Calculated properties

When a shorted capacitor of wurtzite Al0.67Sc0.33N (0001) between Ti-ended TiN(111) electrodes (8 cation planes thick, ordered alloy with zigzag chains of the rarer cation, rock-salt TiN strained to fit the film, single domain, with 1/3 F added for each outermost cation at its top interface) is calculated with RPBE on r2SCAN+rVV10 geometries (remark: not checked against measurements; the electrode is strained by up to 5.6%; an interface reacted), the ΔE (Pup state minus P_down state) is -0.64 J m-2. When a slab of Pca2_1 Hf0.5Zr0.5O2(111) in contact on both sides with the (111) surface of short-circuited platinum electrodes (6 cation planes thick, ordered alloy, fcc Pt strained to fit the film, abrupt single-domain model, polarization counted from cubic fluorite, with 1/2 H added for each outermost cation at its top interface) is calculated with PBEsol with a finer k-mesh on r2SCAN+rVV10 geometries (remark: not checked against measurements; an electrode reconstructed), the ΔE (Pup state minus P_down state) is 0.11 J m-2.